DFT results

crystal & space group & system & method & remark & result \\
\hline
Hf2Pt2GaSb & I-42d, #122 & - & DFT-PBEsol & - & elastic Debye temperature 274.7 K \\
2H-SnS2 & - & +0.75% shear strain between [1-100] and [0001] & rev-vdW-DF2 & - & energy relative to the unstrained cell 0.039 meV/atom; shear stress 0.080 GPa \\
TaNb2N3 & P4/mmm & - & DFT-HSE06 & - & density of states within about 0.4 eV of the Fermi level 0.519 states/eV per atom \\
Ca2PtH4 & I4/mmm, #139 & - & BEEF-vdW & - & lowest optical phonon at the zone centre (negative if imaginary) 106.5 cm⁻¹ \\
Mg4CuGa & I422, #97 & -3% biaxial strain in the (100) plane & DFT-r2SCAN & - & lattice constant c 5.018 Å; density 3.453 g/cm³; mean distance to the nearest neighbour 2.691 Å; shortest distance from Cu to its first shell of neighbours 2.509 Å; longest distance from Cu to its first shell of neighbours 2.817 Å; strain normal to the (100) plane 4.050 % \\
RbCaH2F & P4/mmm, #123 & - & DFT-r2SCAN & without LO-TO splitting & highest zone-center phonon 1148 cm⁻¹ \\
Ba2Bi2O5 & P4/mmm, #123 & - & DFT-r2SCAN & - & formation energy -2.04 eV per atom \\
BaZn2PtAu & I4mm, #107 & - & DFT-r2SCAN & - & resistivity from phonons at 300 K (in the basal plane) 20.31 μΩ cm; resistivity from phonons at 300 K (along c) 24.58 μΩ cm; electron-phonon coupling constant λ 0.480; electrons' mean free path at 300 K 7.161 nm \\
Au2CrO2 & P-3m1, #164 & +1% biaxial strain in the (0001) plane & HISS & - & spin polarisation near the Fermi level 54.85 %; largest spin moment on one atom 2.624 μB; energy relative to the unstrained cell 2.369 meV/atom; mean in-plane stress, positive in tension 2.856 GPa \\
Ba2Au3Ge & Pmm2 & - & DFT-PBEsol & - & density of states within about 0.2 eV of the Fermi level 0.552 states/eV per atom; shear modulus (Hill average) 18.51 GPa; Young's modulus (Hill average) 49.67 GPa; Poisson's ratio (Hill average) 0.342; longitudinal speed of sound in a polycrystal 2.826 km/s; transverse speed of sound in a polycrystal 1.386 km/s \\
Ba2CrSbO6 & Fm-3m, #225 & - & DFT-PBEsol & - & volume 12.9 Å³ per atom \\
V2Mn & I4/mmm, #139 & -1% biaxial strain in the (110) plane & DFT-r2SCAN & without LO-TO splitting & highest zone-center phonon 376 cm⁻¹ \\
MgTiF6 & Fm-3m, #225 & - & DFT-PBEsol & - & bulk modulus 81 GPa \\
Ni2In2SnSb & P-4m2 & - & DFT-PBEsol & - & density of states within about 0.2 eV of the Fermi level 0.439 states/eV per atom; shear modulus (Hill average) 36.47 GPa; Young's modulus (Hill average) 96.73 GPa; elastic constant C11 135.4 GPa; elastic constant C12 80.63 GPa; elastic constant C13 62.55 GPa \\
ScHfTaO6 & P42nm, #102 & +4.5% uniaxial strain along [100] & DFT-r2SCAN & - & lattice constant c 9.426 Å; density 7.566 g/cm³; mean distance to the nearest neighbour 2.019 Å; shortest distance from Sc to its first shell of neighbours 2.115 Å; longest distance from Sc to its first shell of neighbours 2.128 Å; mean transverse strain -1.675 % \\
NbReSSe3 & P3m1, #156 & - & DFT-PBEsol & - & magnetic moment 0.03 μB per atom \\